Simulation summary

RPBE predicts that the (010) surface of orthorhombic MgCu2SiSeS3 [Pmn2_1] has an Ead of C using RPBE of 4.42 eV.

r2SCAN+rVV10 gives the (10-17) surface of rhombohedral magnesium zinc titanium oxide MgZnTi2O6 [R3] a surface energy γ of 1.27 J m-2.

the study of a defect (r2SCAN+rVV10, against HSE06's band edges) gives interstitial P in Cu2MgSnTe4 [I-42m] a ΔHf of the defect at EF = E_VBM + Eg/2 in its most favorable growth limit of 2.38 eV and a ΔEf of the interstitial (EF at mid-gap, μ of the pure element) of 2.19 eV.

r2SCAN predicts that the (01-12) surface of trigonal Cu2SrGeS4 [P3_221] has an ionization potential of 5.26 eV.

HSE06 predicts that rhombohedral Bi2SeS2 [R-3m] has a calculated minimum direct band gap of 1.56 eV and a calculated band gap including spin-orbit coupling of 0.81 eV.

HSE06 predicts that KAgS [Pnma] has a calculated minimum direct band gap of 3.24 eV and a calculated band gap including spin-orbit coupling of 3.18 eV.

PBEsol gives the (211) surface of tetragonal Ir-Zn compound IrZn4 [I4/m] a surface energy γ of 1.35 J m-2.

PBEsol predicts that the (01-11) surface of trigonal Ni-Cu compound NiCu2 [P-3m1] (spin-restricted) has a work function φ of 5.11 eV.

r2SCAN gives the (-111) surface of La17BiSc6O36 [P1] a surface energy γ of 1.07 J m-2.

RPBE predicts that the (01-18) surface of rhombohedral zirconium niobium carbide ZrNb3C4 [R-3m] has a non-dissociative H2O adsorption energy with the RPBE functional of -0.37 eV.

r2SCAN predicts that orthorhombic chromium iridium oxide CrIrO4 [Cmmm] has an average volume per atom of 10.1 Å³/atom.

r2SCAN gives monoclinic praseodymium copper sulfide PrCuS2 [P2_1/c] (remark: 4f moments left out) a net magnetic moment μ of 0.00 μB/atom.

r2SCAN+rVV10 gives the (131) surface of Tb6HgSe4 [C2/m] a surface energy γ of 0.85 J m-2.

r2SCAN gives Nb3Ge [P42/n] a formation energy from the elements of -0.38 eV/atom.

RPBE predicts that the (100) surface of CoBe [Pm-3m] has an Ead of H using RPBE of -0.38 eV, a RPBE adsorption energy of OH of -0.88 eV and a ΔE_H* − ΔE_OH* from RPBE of 0.50 eV.

r2SCANh gives tetragonal barium telluride BaTe3 [P-42_1m] a calculated electronic band gap of 1.61 eV.

r2SCAN gives cubic silver titanium telluride Ag3TiTe4 [P-43m] a crystallographic density Dx of 5.43 g/cm^3, an energy above the convex hull of competing phases of 33 meV atom⁻¹, an energy of cohesion of 3.13 eV/atom and a total DOS at the Fermi energy of 0.81 per eV per atom.

r2SCAN predicts that the (101) surface of orthorhombic erbium manganese germanide ErMnGe [Pnma] (remark: on (101), with the saddle 0.45 eV below the gas) has an activation barrier Ea for dissociative adsorption of NH3(g) calculated with the r2SCAN functional of 0.00 eV.

r2SCAN predicts that tetragonal CoYAsO [P4/nmm] has a G-modulus of 56 GPa and a modulus of elasticity in tension of 143 GPa.

r2SCAN gives the (10-10) surface of 2H-ScCuO2 an ionization potential of 4.90 eV.

r2SCAN+rVV10 predicts that CuC2N4H3 [P21/c] has a particle elongation (Gibbs–Wulff construction) of 1.04, a Wulff shape flatness of 2.27, a percentage area of the main crystallographic form in the equilibrium habit of 32 %, a weighted surface energy of the Wulff shape of 0.35 J m-2, a formation energy at a particle size of 5 nm of -0.002 eV/atom and a Wulff shape sphericity Ψ of 0.82.

HSE06 gives monoclinic scandium gallium nitride ScGa3N4 [Cm] a calculated minimum direct band gap of 3.44 eV and a calculated band gap including spin-orbit coupling of 3.39 eV.

the study of doping limits (r2SCAN+rVV10, against HSE06's band edges) gives trigonal GeSb4Se7 [P-3m1] a CBM energy minus n-type Fermi-level pinning energy of 0.327 eV and a VBM-referenced Fermi energy at the hole-doping limit of 0.04 eV.

r2SCAN+rVV10 gives monoclinic lead copper oxide PbCu2O2 [C2/c] a formation energy from the elements of -0.81 eV/atom.

r2SCAN gives cubic Fe-Sn compound Fe3Sn7 [Im-3m] a maximum on-site magnetic moment of 2.57 μB, a magnetic polarization J of 0.00 T, an unsigned degree of spin polarisation at EF of 0.00 % and an energy of the lowest non-ferromagnetic order relative to the ferromagnetic state of -30 meV per magnetic atom.

r2SCAN+U gives cubic gadolinium indium vanadium fluoride Gd7InV8F48 [Fm-3m] a formation energy from the elements of -3.64 eV/atom.

HSE06 gives Ag2MgGeO4 [I-4] a formation energy from the elements of -1.39 eV/atom.

r2SCAN predicts that orthorhombic Ti-W compound Ti3W13 [Amm2] has a G-modulus of 120 GPa and a modulus of elasticity in tension of 313 GPa.

HSE06 predicts that tetragonal magnesium zinc telluride Mg3ZnTe4 [I-42m] has a calculated electronic band gap of 2.93 eV.

r2SCAN+U gives tetragonal potassium strontium vanadium oxide K2SrV4O12 [P4/nbm] a G-modulus of 24 GPa and a modulus of elasticity in tension of 62 GPa.

r2SCAN predicts that cubic Li-Pt compound LiPt2 [Fd-3m] (spin-restricted) has a crystallographic density Dx of 13.13 g/cm^3, an energy of cohesion of 4.78 eV/atom and a total DOS at the Fermi energy of 0.353 per eV per atom.

In the lab, SrZrO3 (Pnma) shows a density of 5.52 g/cm³ (theoretical (X-ray) density, alternative report). r2SCAN+rVV10 predicts that SrZrO3 [Pnma] has a crystallographic density Dx of 5.47 g/cm^3, an energy above the convex hull of competing phases of -41 meV atom⁻¹ and an energy of cohesion of 6.95 eV/atom.